First-principles data

According to DFT-r2SCAN, a Zn atom (bonded to 5 O; 3.76 Å from the defect) at an O vacancy (charge 0; the missing O was bonded to 2 In and 1 Zn; nearest metals In at 1.6 Å, In at 1.7 Å, Zn at 2.2 Å, Ga at 3.2 Å and Zn at 3.3 Å) in a-InGaZnO4 (low density, 5.24 g/cc) (remark: not checked against measurements; a learned potential made the glass; with the core hole its sign may differ) has an initial-state Zn 1s binding-energy shift (relative to its element's mean in the defect-free film) of 0.04 eV and an initial-state Zn 1s binding-energy shift (relative to the same atom without the defect) of -0.09 eV.
According to r²SCAN+rVV10, Zn-doped tetragonal (P42/nmc) ZrO2 with Zn on 3.12% of cation sites and compensating vacancies on 1.56% of O sites (clamped to the polar phase's (001) plane at -2% biaxial strain, in its own lowest orientation, one quasi-random Zr31ZnO63 cell) (remark: not checked against measurements) has a mean optical permittivity of 5.06.
At the transition-state theory on HSE06-D3(BJ)//r²SCAN+rVV10 level, the reaction Mo(CO)6 → Mo(CO)5* + CO at a full inhibitor layer of HCOOH (bound by HCOOH + OH* → CHO2* + H2O; 4.1 per nm²) on amorphous SiO2 with 4.1 OH per nm² (1.45 nm² cell, gas at 10 Pa) (remark: not checked against measurements; an unconfirmed saddle; one patch of a glass that a learned potential made; the separated products may be too high; the slab has a lower form; with estimated vibrations) shows a log10 of the net rate per site in s⁻¹, ignoring competing reactions (150 °C) of -10.6, a log10 of the net rate per site in s⁻¹, ignoring competing reactions (250 °C) of -8.5 and a log10 of the net rate per site in s⁻¹, ignoring competing reactions (350 °C) of -7.1.
At the PBEsol on HSE06 geometries level, the Sn–Fe complex (Sn_Si–Fe_i) in Si (charge +1, spin 3/2, about C2v symmetry, nucleus: Si with 4 Si at 2.35 to 2.36 Å, 4.77 Å from the atom with the most spin, mean of 2 alike) (remark: the isotropic part lacks core polarization) shows an isotropic ²⁹Si hyperfine coupling a of 2.58 MHz and an axial ²⁹Si hyperfine coupling b (A∥ = a + 2b) of -0.20 MHz.
According to r²SCAN+rVV10, the reaction MoCl5 → MoCl4* + Cl* at a full inhibitor layer of (dimethylamino)trimethylsilane (bound by SiMe3(NMe2) → SiC5H14N* + ½ H2; 1.9 per nm²), less one molecule per cell, on bare Ru(0001) surface (1.57 nm² cell) has a reacting Mo-Cl distance at the transition state of 3.24 Å and a reacting Cl-Ru distance at the transition state of 2.56 Å.
According to HSE06 ΔSCF on r²SCAN geometries, B on Si's site next to a vacancy of O in Si2N2O (Cmc21) (charge -1, atom: N with 1 B at 1.50 Å and 2 Si at 1.73 Å, 1.5 Å from the defect) (remark: such values missed their lab check) has a core-level N 1s binding-energy shift (relative to the perfect crystal) of -0.59 eV.
According to rev-vdW-DF2, MoF2* → MoF* + F* on Mo(110) already carrying 6.2 × 10¹⁴ O adatoms/cm² (1.12 nm² cell) (remark: this method puts whole depositions too far uphill; the layer rearranges into a higher form than its reference, and a lower one may exist) has a reaction energy (each species adsorbed separately) of 0.03 eV.
According to PBE0-D3(BJ)//ωB97X-D3(BJ), gaseous Rh(CO)3(NO) (name: tricarbonyl(nitrosyl)rhodium) (remark: not checked against measurements) has an adiabatic ionization energy of 7.69 eV, a vertical electron affinity of 0.63 eV and an anion vertical detachment energy of 2.38 eV.
According to PBE0-D3(BJ)//ωB97X-D3(BJ), the gas-phase dissociation AlMe2(dmp) → AlMe(dmp) + CH3 (dmp: 3-dimethylaminopropyl) (remark: not checked against measurements) has a bond dissociation energy at 0 K of 3.50 eV.
According to RPBE ΔSCF on r²SCAN+rVV10 geometries, an O atom (bonded to C, and to 2 Al of the surface) of intact adsorbed acetone on bare NiAl (110) substrate (coverage 1.08 per nm²) (remark: not checked against measurements) has a core-level O 1s binding-energy shift (relative to O bonded to C in gaseous acetone, after adding the adsorbate-free surface's work function) of -1.95 eV.
At the binary-encounter-Bethe (BEB) theory on Hartree-Fock orbitals with an ωB97M-V threshold level, gaseous WF5(NH2) (name: amidopentafluorotungsten) (remark: not checked against measurements; Hartree-Fock's electronic state may differ from DFT's) shows a total electron-impact ionization cross section at 12 eV of 0.0306 Å², a total electron-impact ionization cross section at 15 eV of 0.257 Å², a total electron-impact ionization cross section at 20 eV of 0.964 Å², a total electron-impact ionization cross section at 30 eV of 3.99 Å², a total electron-impact ionization cross section at 50 eV of 7.51 Å² and a total electron-impact ionization cross section at 70 eV of 9.09 Å².
According to HISS, interstitial H near the interface of amorphous SiO2 on amorphous InGaZnO4 (3.5 Å into the amorphous InGaZnO4 from interface 1, bonded to 1 O at charge +1, bonded to 1 Ga at charge -1) (remark: one site in one model; one charge is only metastable; the glass itself may hold the carrier; its depth differs with its charge; the same calculation in HSE06 missed its lab check) has a transition level above valence band of amorphous InGaZnO4 (+1/-1) of 4.24 eV.
At the RPBE//r²SCAN+rVV10 level, the reaction O(surface) + 2 HF(g) → 2 F(surface) + H2O(g) on reconstructed fluorinated monoclinic ZrO2(-111) surface bearing F, after replacement of 0.8 O atoms per nm² with 2 F each (1.33 nm² cell) (remark: not checked against measurements; a rebuilt layer, which a real surface needn't reach) shows a mean reaction energy (from zero up to this coverage) of -0.36 eV.
At the ωB97M-V/SMD//B3LYP-D4 with 12 explicit outer waters level, aqueous [NbO(C2H6O7P2)(OH)(H2O)2] (octahedral, singlet, ligand bound by 2 phosphoryl O, protonated at alcohol O and phosphoryl O ×2; ligand, in any protonation state: 1-hydroxyethane-1,1-diphosphonate) (remark: a species often fell apart among outer waters) shows a total intrinsic atomic orbital charge on the outer waters of 0.23 e.
At the transition-state theory on HSE06-D3(BJ)//r²SCAN+rVV10 level, the etch step CH2F2(g) → CH2F (on 1 N) + F (on 1 Ga) (CH2F2 breaking its C-F bond) on adsorbate-free GaN(10-10) (0.99 nm² cell) (remark: not checked against measurements) shows a log10 of the rate of crossing the barrier in s⁻¹ (from the gas at 1 Torr, per free site, 25 °C) of -15.1, a log10 of the rate of crossing the barrier in s⁻¹ (from the gas at 1 Torr, per free site, 250 °C) of -7.8, a log10 of the rate of crossing the barrier in s⁻¹ (from the gas at 1 Torr, per free site, 600 °C) of -3.6, a log10 of the rate constant of crossing the barrier in s⁻¹ (from the adsorbed state, 25 °C) of -12.8, a log10 of the rate constant of crossing the barrier in s⁻¹ (from the adsorbed state, 250 °C) of -1.8 and a log10 of the rate constant of crossing the barrier in s⁻¹ (from the adsorbed state, 600 °C) of 4.2.
At the DFT-HSE06 level, the hydrogen interstitial (H_i) in the vicinity of the bixbyite In2O3(001)–amorphous Al2O3 interface (7.3 Å into the bixbyite In2O3 from interface 1, bonded to 1 O at charge +1, bonded to 2 In at charge -1) (remark: one site in one model) shows a net spin moment (charge state 0) of 1 μB, an intrinsic atomic orbital (IAO) charge of the H atom (charge state 0) of 0.06 e and a largest Hirshfeld spin of one atom, on H (charge state 0) of 0.45 μB.
According to optB88-vdW//rev-vdW-DF2, H atom transfer from adsorbed N(CH3)2 to the Si-terminated Mo3Si(110) surface, leaving CH3NCH2* (remark: the same calculation in rev-vdW-DF2 missed its lab check) has an activation barrier from the adsorbed reactant of 1.02 eV.
According to DFT-r2SCAN, an O atom (bonded to 2 In and 1 Ga; to 3 In and 1 Ga without the defect; 3.38 Å from the defect) at interstitial H (charge -1; as a hydroxyl; nearest metals Zn at 2.5 Å, Zn at 2.6 Å, Ga at 2.7 Å, In at 2.8 Å and Ga at 3.0 Å) in amorphous phase of In-Ga-Zn-O with 2:1:1 cation stoichiometry (remark: such values missed their lab check; a learned potential made the glass; the structure isn't a minimum in HSE06; metals trap two of the electrons, and in HSE06 such forms are almost never as stable as charge +1; includes a lasting rearrangement of the glass) has a quadrupole coupling C_Q of ¹⁷O of 4.08 MHz and a field-gradient asymmetry η of 0.68.
At the transition-state theory with Eckart tunneling on r²SCAN-D4//ωB97X-D3(BJ) level, the gas-phase protolysis IrCp(CO)2 + N2H4 → Ir(NH2NH)(CO)2 + CpH (remark: the same calculation in ωB97M-V missed its lab check on rates) shows a log10 of the rate constant in cm³ molecule⁻¹ s⁻¹ (100 °C, high-pressure limit) of -25.7, a log10 of the rate constant in cm³ molecule⁻¹ s⁻¹ (200 °C, high-pressure limit) of -23.3, a log10 of the rate constant in cm³ molecule⁻¹ s⁻¹ (300 °C, high-pressure limit) of -21.7 and a log10 of the rate constant in cm³ molecule⁻¹ s⁻¹ (400 °C, high-pressure limit) of -20.6.
At the TASK on r²SCAN+rVV10 geometries level, V-substituted 2H-WSe2 (P63/mmc, 3.12% of W replaced, N_V = 5.0×10²⁰ cm⁻³) (bulk layered crystal, periodic array of neutral dopants, at the undoped r2SCAN+rVV10 lattice, no spin-orbit coupling) (remark: not checked against measurements) shows a shift of the valence band edge on doping (aligned at the host's cores) of 0.077 eV, a spectral weight kept by the valence band edge of 95 %, a share of the valence band edge on V of 7.8 %, a shift of the conduction band edge on doping (aligned at the host's cores) of 0.023 eV, a spectral weight kept by the conduction band edge of 99 % and a share of the conduction band edge on V of 4.5 %.
According to ωB97X-D3(BJ), the gas-phase oxidative addition Rh(C2H4)Cp + CH4 → RhH(C2H4)(CH3)Cp has an activation entropy at 298 K and 1 bar (from separated reactants, singlet path) of -144.2 J/(mol K) and a zero-point contribution to the activation enthalpy (from separated reactants, singlet path) of 2.7 kJ/mol.
According to HSE06 ΔSCF on r²SCAN+rVV10 geometries, an I atom (bonded to Hf of the surface; accepting an H bond from O) of reacted HI (split into I (on Hf) and H (on O)) on hydroxylated monoclinic HfO2(-111), with 2.3 terminal OH and 2.3 bridging OH per nm² (coverage 0.76 per nm²) (remark: its lab check passed, but had no case like this; other products may be lower) has a core-level I 3d5/2 binding energy (from the vacuum level of the adsorbate-free surface, calibrated to one measured line) of 623.65 eV.
According to ωB97X-D3(BJ), the gas-phase SiHCl3 + AlI3 ligand-exchange product complex before dissociation into SiCl3I and AlHI2 (singlet) has a Al-H distance (bond that the reaction forms) of 1.63 Å and a Al-H Mayer bond order (bond that the reaction forms) of 0.55.
According to CCSD(T) with measured sublimation enthalpies, the reaction Rh(C2H4)2(acac)(g) + 19/2 O3(g) → Rh(s) + 2 C2H4(g) + 3 CO2(g) + 2 CO(g) + 19/2 O2(g) + 7/2 H2O(g) (acac: acetylacetonate) has a reaction enthalpy at 298 K of -33.91 eV.